Computed values

MgCu<sub>2</sub>SiTe<sub>3</sub>S (Cm, #8) by r²SCAN+rVV10 and r²SCAN → largest thickness-shear coupling k² 0.6 %, maximum effective transverse piezoelectric coefficient e<sub>31</sub>,f 0.15 C/m2, maximum piezoelectric energy-harvesting figure of merit (FOM) 0.2 GPa